Task: estimate the DFT-r2SCAN result for the (001) surface of WMo in Cmmm.
Answer: surface energy 3.27 J/m²

Task: estimate the r2SCAN+rVV10 result for the (2-1-13) surface of Hf3TeS5 in P31m.
Answer: surface energy 0.51 J/m²

Task: estimate the r2SCAN+rVV10 result for the (11-28) surface of WMoS4 in P-6m2.
Answer: surface energy 1.34 J/m²

Q: What does DFT-r2SCAN give for the (0001) surface of CaTiTeO6 in P312 (remark: may be polar)?
A: The surface energy is 2.11 J/m².

Q: What does r2SCAN+rVV10 give for the (11-23) surface of InAlAs2 in R3m?
A: The surface energy is 0.96 J/m².

Q: What does DFT-r2SCAN give for the (101) surface of Cs4GaAlSb2Te2 in C2?
A: The surface energy is 0.15 J/m².

Q: What does DFT-r2SCAN give for the (01-18) surface of VMo2C2 in R-3m?
A: The surface energy is 2.07 J/m².

Task: estimate the r2SCAN+rVV10 result for the (111) surface of rock-salt GaTe in Fm-3m.
Answer: surface energy 0.39 J/m²

Q: What does r2SCAN+rVV10 give for the (10-12) surface of HfNb5 in P-3m1?
A: The surface energy is 2.37 J/m².

Q: What does DFT-r2SCAN give for the (001) surface of Sr3Ge2O7 in I4/mmm?
A: The surface energy is 0.66 J/m².

Task: estimate the DFT-PBEsol result for the (211) surface of Ba3Bi4O12 in Im-3.
Answer: surface energy 0.82 J/m²

Q: What does DFT-r2SCAN give for the (103) surface of ZrWCo in Imma?
A: The surface energy is 2.61 J/m².

Q: What does DFT-r2SCAN give for the (0001) surface of W2OsN in P-6m2?
A: The surface energy is 2.14 J/m².

Q: What does DFT-r2SCAN give for the (111) surface of molybdenum (Mo) in Im-3m?
A: The surface energy is 3.21 J/m².
Measurements on Mo (Im-3m) find a mean surface energy of 1.96 J/m² (solid at melting point).

Task: estimate the DFT-r2SCAN result for the (10-10) surface of Mn3Co3Ge2Si in P-62m.
Answer: surface energy 1.57 J/m²

Q: What does DFT-r2SCAN give for the (010) surface of VB4 in Pnnm?
A: The surface energy is 2.75 J/m².

Task: estimate the DFT-r2SCAN result for the (0001) surface of Ba2Ni2Cu in P-3m1 (NSP calculation).
Answer: surface energy 0.26 J/m²

Task: estimate the DFT-r2SCAN result for the (001) surface of Zr2OsPtSb2 in P-4m2 (remark: may be polar).
Answer: surface energy 1.74 J/m²

Q: What does r2SCAN+rVV10 give for the (10-1) surface of Cs5RbIn2Bi2As2 in Cm (remark: may be polar)?
A: The surface energy is 0.28 J/m².

Q: What does DFT-r2SCAN give for the (110) surface of LuAu2ScS4 in Pmc2_1?
A: The surface energy is 0.50 J/m².

Task: estimate the DFT-r2SCAN result for the (100) surface of NaCdSb in Pbca.
Answer: surface energy 0.44 J/m²

Task: estimate the DFT-r2SCAN result for the (010) surface of TaFe2Ru9Ga2Al4 in P-1.
Answer: surface energy 2.68 J/m²

Task: estimate the r2SCAN+U result for the (111) surface of ErZr3Ru4 in Im-3m.
Answer: surface energy 2.46 J/m²

Q: What does DFT-r2SCAN give for the (2-1-16) surface of Mg5Zn3Se16 in R-3?
A: The surface energy is 0.50 J/m².